Compound; Space group; Theory; Result
SnICl; Pnma; r2SCAN+rVV10; cell volume per atom 31.6 Å³ per atom
Mg5SrSb2As2; P-3m1; r2SCAN+rVV10; "hole effective mass in the heaviest direction 3.56 mₑ; energy separation between the highest and second-highest valence bands at the VBM k-point 0.00 eV; minimum energy separation to the next conduction band for states near the CBM 0.12 eV; smallest energy separation to the next band among states near the valence band maximum 0.00 eV; limited electron density-of-states effective mass 1.59 mₑ"
SnAc3C; Pm-3m; r2SCAN+rVV10; cell volume per atom 32.0 Å³ per atom
ordered W0.5Mo0.5O3; Pm; r2SCAN+D4; static dielectric constant ε_0 19.1
SnZn4NaAs2; R-3m; DFT-r2SCAN; cell volume per atom 21.2 Å³ per atom
ZnNb5Zr2; R-3m; DFT-r2SCAN; "density 7.89 g/cc; E_hull (compound itself excluded from the hull) 103 meV per atom; DOS at E_F 1.22 per eV per atom"
Lu5Sr2As5; I4/mmm; r2SCAN+rVV10; cell volume per atom 27.6 Å³ per atom
GaCaC3; P6/mmm; DFT-r2SCAN; cell volume per atom 13.9 Å³ per atom